Simulation summary

r2SCAN+rVV10 predicts that the etch step (*Si)2(*SiCl)Si• + SF6(g) → (*Si)2(*SiCl)SiF + SF5(g) (the dangling bond taking F from SF6) on Si(100)-(2×1), with one Cl on each dimer atom (1.18 nm² cell) (remark: its k-points omit Γ, so the gap may be too wide) has a lowest unoccupied eigenvalue of the reacted slab, referenced to the vacuum level, with no gas-phase products present of -4.77 eV.
HSE06-D3(BJ)//r2SCAN+rVV10 predicts that the etch step (*O)3Si(OCH3) + HF(g) → (*O)3SiF + CH3OH(g) (HF replacing OCH3) on OH-terminated SiO₂(101) (α-cristobalite, single silanols, 4.9 OH nm⁻²) (1.63 nm² cell) has a lowest unoccupied eigenvalue of the reacted slab, referenced to the vacuum level, with no gas-phase products present of -1.41 eV.